DFT-HSE06 run on H_i near the a-ZrO2/a-SiO2 interface, on the a-SiO2 side, 1.3 Å from interface 1, bonds: 1 O at charge +1, 1 Si at charge -1 (remark: one site in one model; its depth differs with its charge) finished: net spin moment, q = -1 = 0.00 μB, nearest-neighbour distance of the H atom (H–Si), q = -1 = 1.435 Å, Q(H) from IAO analysis, charge state -1 = -0.16 e
HISS run on F interstitial in amorphous InGaZnO4 (cooling rate 270 K/ps), fluoride site at q = -1, F–Ga bond lengths 1.97 and 2.03 Å, Fermi level at the CBM, referenced to ½F2 (remark: a learned potential made the glass; not checked against measurements; one site in one model) finished: formation energy in charge state -1 = -4.05 eV
LAK on r2SCAN geometries run on 4.5×10²⁰ cm⁻³ In-doped SiC (polytype 3C, F-43m, C-site dopant fraction 0.926%), periodic neutral impurities, r2SCAN lattice of the undoped host, spin-orbit coupling neglected (remark: not checked against measurements) finished: hole–dopant scattering potential (rms matrix element × cell volume) for states 0.48 Å⁻¹ apart and 0.05 eV from the band edge = 74 eV Å³
r2SCAN+rVV10 run on gaseous methylhydrazine (MeNHNH2), N atom (bonded to H, N and C), single molecule in vacuum finished: N-H bond distance = 1.01 Å, N-N bond distance = 1.43 Å, N-C bond distance = 1.45 Å
rev-vdW-DF2 run on HCl adsorbed on the mixed nickel/silicon-terminated (111) face of NiSi already covered with 3.5 chlorine atoms per square nanometer, 1.16 nm² of surface per periodic cell finished: net atoms-in-molecules (AIM) charge of the adsorbate = -0.03 e, work-function difference between the surface with and without the adsorbate = 0.04 eV, largest harmonic frequency of the adsorbed species = 2623 cm^-1
DD-PBE0 on r2SCAN+rVV10 geometries run on TiO2 (anatase, 8 f.u.) with 4 of the Ti sites occupied by In and 2 of the O sites vacant, lowest-energy arrangement identified, zero stress, space group C2/m (remark: not checked against measurements; the anatase cell is partly reconstructed) finished: theoretical electronic band gap = 5.37 eV
ωB97M-V//ωB97X-D3(BJ) run on gas-phase reaction MoO2Br2 + H2O2 → MoO2(OOH)Br + HBr (remark: this method missed its lab check on activation energies) finished: Δ‡H at 298 K (singlet PES, referenced to separated reactants) = 40.4 kJ mol⁻¹
r2SCAN+rVV10 run on NiAl(110) (clean surface), surface Ni atom (bonded to H, 6 Al and 4 Ni, and to Si of the adsorbate; 0.1 Å above the adsorbate-free surface's top heavy atom; one of 2 alike) beside intact adsorbed SiH3Cl, adsorption density 1.08 nm⁻² (remark: partly dissociated, with a bond stretched by over 18%; at best metastable, as a reacted form is lower) finished: Ni-H bond distance = 1.53 Å, length of the shortest nickel–aluminum bond = 2.51 Å, Ni-Al bond length (max) = 2.57 Å, minimum Ni–Ni bond length = 2.80 Å, maximum bond distance r_max(Ni–Ni) = 2.96 Å, distance from surface Ni to the bonded Si atom of the adsorbate = 2.27 Å
DD-RSH-CAM run on monoclinic ZrO2, Ru_i center finished: dNN(Ru–O) at q = +5 = 1.88 Å, dNN(Ru–O) at q = +4 = 1.89 Å, dNN(Ru–O) at q = +3 = 1.98 Å, dNN(Ru–O) at q = +2 = 2.03 Å, dNN(Ru–O) at q = +1 = 2.05 Å, dNN(Ru–O) at q = 0 = 2.07 Å
RPBE//rev-vdW-DF2 run on CH3NHCH2 on Cu(111) (remark: the same calculation in rev-vdW-DF2 missed its lab check) finished: reaction energy to form it from the gases CH4, NH3 and H2 = 3.24 eV
rev-vdW-DF2 run on SiHF(ads) → SiH(ads) + F(ads) on the Ir(111) surface (remark: this method missed its lab check) finished: activation energy from the adsorbed reactant = 1.14 eV
ωB97M-V//ωB97X-D3(BJ) run on gas-phase dissociative ionization e⁻ + Mo(O)EtCl → MoOCl⁺ + C2H5 + 2 e⁻ (remark: not checked against measurements; a ground state's spin is unsure) finished: Eth (thermochemical, 0 K) = 10.92 eV
RPBE//rev-vdW-DF2 run on the reaction Mo(CH2CHCH2)* → Mo(CH2CCH2)* + H* on Mo(321) (remark: this method puts whole depositions too far uphill) finished: reaction energy with each species adsorbed separately = 0.00 eV
r2SCAN+rVV10//rev-vdW-DF2 run on SiH2CH3(ads) on Si-terminated t-MoSi2(112) (F precoverage = 14.5 nm⁻²), 1.24 nm² of surface per periodic cell (remark: the same calculation in rev-vdW-DF2 missed its lab check on clean surfaces; the surface itself rearranges; the layer has a lower arrangement that the search missed; may include a further rebuilding of the surface) finished: reaction energy to form it from the gases CH4, SiH4 and H2 = 0.23 eV, change in adsorption energy relative to the clean surface (positive = weaker binding) = 0.90 eV
harmonic transition-state theory on r2SCAN+rVV10//rev-vdW-DF2 run on dissociation of adsorbed HCl into adsorbed Cl and H on Al-terminated Al3Ta(110) (remark: the same calculation in rev-vdW-DF2 missed its lab check on barriers; a lower minimum than the products' lies just after the saddle) finished: log10(k_rev/s⁻¹) at 300 °C, per site at unit coverages = 1.1
scalar-relativistic CCSD(T) run on isolated neutral He–Xe atom pair, lowest-energy state found, with respect to the isolated atoms (remark: the same calculation in r2SCAN missed its lab check on noble gases' repulsion below 80 eV) finished: interatomic potential energy U(r) at r = 2.8 Å = 0.089 eV, interatomic potential energy U(r) at r = 3 Å = 0.036 eV, interatomic potential energy U(r) at r = 3.25 Å = 0.008 eV
r2SCAN+rVV10//rev-vdW-DF2 run on Zr3Al2 [P42/mnm] finished: enthalpy of formation at 298 K (harmonic approximation) = -0.450 eV/atom
r2SCAN+rVV10 run on charge-compensated Ca-doped tetragonal ZrO2 (P42/nmc) with Ca on 3.12% of cation sites and vacancies on 1.56% of O sites, zero stress, one Zr31CaO63 special quasirandom structure (SQS) (remark: not checked against measurements) finished: theoretical electronic band gap (counting any defect levels) = 4.37 eV
transition-state theory on ωB97M-V//r2SCAN+rVV10 run on a-SiO2 (4.1 OH/nm²), reaction Ru(chd)(CO)3 → Ru(chd)(CO)2* + CO (Ru(chd)(CO)3 = tricarbonyl(1,3-cyclohexadiene)ruthenium) at a full inhibitor layer of butylphosphonic acid (bound by BuPO3H2 + OH* → PC4H10O3* + H2O; 3.4 per nm²), 1.45 nm² periodic slab, gas held at 10 Pa (remark: not checked against measurements; from a constrained structure, not a true saddle; one patch of a glass that a learned potential made; the final products' energy is unknown; the slab has a lower form; with estimated vibrations) finished: log₁₀ of the net reaction rate per surface site (s⁻¹) at 150 °C, side reactions ignored = -40.4, log₁₀ of the net reaction rate per surface site (s⁻¹) at 250 °C, side reactions ignored = -32.8, log₁₀ of the net reaction rate per surface site (s⁻¹) at 350 °C, side reactions ignored = -27.5
PBEsol on rescaled r2SCAN geometries run on OsAl [Pm-3m], one N atom captured by the Os monovacancy, N with 2 Al and 3 Os neighbors, including Os vacancy formation, chemical potentials from gaseous N2 for N and the pure element for Os (remark: not checked against measurements) finished: solution energy without ZPE correction = 1.74 eV, E_sol incl. r2SCAN ZPE = 1.78 eV
r2SCAN+rVV10 run on W(110)/w-AlN(0001)/W(110) capacitor in short circuit, 12 cation planes thick, bcc W strained to fit the film, abrupt single-domain model, at the interface that the polarization points toward (remark: not checked against measurements) finished: interface distance d from the film's terminal cations to the electrode's first atomic layer = 2.59 Å, electrode rumpling (first atomic layer) = 0.10 Å, electrode Bader charge (half nearest the interface) = -4.54 e/nm², average Bader charge of the film's outermost N atoms = -2.39 e, maximum height of the film's N atoms above its outermost cation plane = -0.60 Å
r2SCAN+rVV10 run on bare buckled-dimer Si(100), p(2×2) cell, following bromine adsorption to 13.5 × 10¹⁴ cm⁻², simulation cell with a 1.18 nm² cross-section parallel to the surface (remark: a rebuilt layer, which a real surface needn't reach; this method missed its lab check on level shifts) finished: vacuum level offset between the modified and unmodified surfaces (modified minus unmodified), referenced to the bulk-like region of the slab = 0.55 eV
r2SCAN + Boltzmann transport with a constant mean free path run on NiPdTe [Pnma], r2SCAN-optimized geometry with lattice parameters b < c < a (remark: this method missed its lab check) finished: apparent carrier concentration from the magnitude of the mean Hall coefficient at 295 K = 2.86 ×10²² cm⁻³, Hall mobility μH at 295 K per nanometer of mean free path = 1.32 cm2/V·s
DFT-r2SCAN run on Ge [Fd-3m], tensile axis ∥ [221], all other σij = 0 finished: strain perpendicular to both the pulling direction and [1-10] at 15% axial extension = -4.0 %, strain perpendicular to both the pulling direction and [1-10] at 17.5% axial extension = -4.9 %, strain perpendicular to both the pulling direction and [1-10] at 20% axial extension = -6.4 %, strain perpendicular to both the pulling direction and [1-10] at 22.5% axial extension = -7.5 %, strain perpendicular to both the pulling direction and [1-10] at 25% axial extension = -8.8 %, strain perpendicular to both the pulling direction and [1-10] at 27.5% axial extension = -6.2 %
ωB97M-V/C-PCM//B3LYP-D4 run on aqueous cleavage of the Si-O bond of Si(CH3)3-OSi(OH)3 (a cluster model of a silylated oxide or low-k film) by HF with H3O⁺, 3 more waters included explicitly, 1 mol dm⁻³ etchant with its components already associated, proceeds directly with no adduct (remark: this method missed its lab check) finished: Gibbs free energy of activation ΔG‡ at 25 °C for the greatest climb from the reactants or any previously reached minimum = 96.1 kJ mol⁻¹, per-bond log10 TST rate (rate in s⁻¹) for 1 M preassociated etchant at T = 25 °C = -4.0
ωB97X-D3(BJ) run on gaseous Bi(NH2)⁻, doublet, anion of: amidobismuth finished: harmonic vibrational frequency of mode 1 of 6 (ascending order) = 457 cm^-1, harmonic vibrational frequency of mode 2 of 6 (ascending order) = 584 cm^-1, harmonic vibrational frequency of mode 3 of 6 (ascending order) = 775 cm^-1, harmonic vibrational frequency of mode 4 of 6 (ascending order) = 1550 cm^-1, harmonic vibrational frequency of mode 5 of 6 (ascending order) = 3522 cm^-1, harmonic vibrational frequency of mode 6 of 6 (ascending order) = 3615 cm^-1
scalar-relativistic r2SCAN run on isolated neutral Cl–Zr atom pair, lowest state found, V(r)/(Z_1Z_2e²/4πε_0r) (remark: not checked against measurements) finished: screening function φ(0.6 Å) = 0.0446, screening function φ(0.7 Å) = 0.0325, screening function φ(0.8 Å) = 0.0240
r2SCAN with semicore states run on amorphous 1:3:2 indium-gallium-zinc oxide, Ga atom (bonded to 4 O at 1.80 to 1.86 Å), melt-quench model no. 5, without defects (remark: such values missed their lab check; a learned potential made the glass) finished: C_Q(⁷¹Ga) = -14.3 MHz
PBE0-D3(BJ)//ωB97X-D3(BJ) run on gas-phase dissociative electron attachment e⁻ + SiF3(OMe) → SiF3⁻ + OCH3 (remark: not checked against measurements) finished: Eth (thermochemical, 0 K) = 2.79 eV
r2SCAN+rVV10 run on pristine Ru(0001), full inhibitor layer of C6H6 (bound by C6H6 → C6H6*), 1.57 nm² surface unit cell, packing density 2.5 molecules/nm² (remark: this method missed its lab check on layers' densities and losses) finished: reaction energy per molecule, averaged over the layer = -2.35 eV, adsorption reaction energy of the weakest-bound molecule in the layer (negative = exothermic) = -1.77 eV
ωB97M-V//ωB97X-D3(BJ) run on the gas-phase dissociation Ti(NMe2)2(OH)2 → Ti(NMe2)2(OH) + OH (remark: not checked against measurements) finished: bond dissociation energy at 0 K = 4.68 eV
one-shot HSE06 on r2SCAN+rVV10 orbitals and geometries run on a free-standing (101) film of 8 cation layers cut from polar orthorhombic (Pca21) Hf0.5Zr0.5O2, polar axis c, Hf and Zr in alternate planes, with 1 × (Cl⁻ added on the positive face and H⁺ added on the negative face) per 37 Å² cell (remark: not checked against measurements; sensitive to the arrangement of H) finished: ΔIP vs. bare film (bulk VBM reference, mean of both surfaces) = 0.10 eV